Task: estimate the LAK result for F6 K1 Ti1 Tl1 [P3m1] (remark: doubtful: it includes the strain energy of another functional's geometry).
Answer: enthalpy of mixing ΔH_mix from the P-3m1 end members K2TiF6 and Tl2TiF6 8.859 meV/atom